DFT results

According to PBE+D3, InBSb$_{2}$ [#160] has a N(E) within ~0.2 eV of E$_{F}$ of 0.172 states/eV per atom and an avg. Fermi velocity v$_{F}$ of 4.192 10⁵ m/s.